Computed values

formula	symmetry	system	theory	result	experimental value
OsAlGe	P4mm	-	r²SCAN	cell volume per atom 16 A^3/atom	-
Mg2In5Ga	P4mm	-	PBE	cell volume per atom 25 A^3/atom	-
NbTcO4	I41md	double counting: following, kelvin: 600	PBEsol+DMFT at 600 K	share of the density of states projected onto magnetic ions at the poorer gap edge in dynamical mean-field theory (0 if there is no gap or a wide band sets it) 70 %	-
LiBi3O4Cl2	Amm2	-	r²SCAN+rVV10	cell volume per atom 18 A^3/atom	-
Rb2NiFeCl6	P4/mmm	-	r²SCAN+U+rVV10	calculated density 3.53 g/cm³; decomposition energy ΔEd (compound minus competing phases) 27 meV/atom	-
TiTcO4	I41md	-	r²SCAN+U	net magnetic moment μ 0.0 μB/atom	-
CeNiGa2	Cmmm	-	r²SCAN	cell volume per atom 19 A^3/atom	-
MoF3	P63/mcm	-	r²SCAN+U	largest site-resolved magnetic moment 1.76 Bohr magnetons; magnetization 0.00 T; energy change from FM to the most stable non-FM ordering -33 meV per magnetic atom	MoF3 (distorted ReO3 type, R-3c): ordered moment 3 μB (for Mo)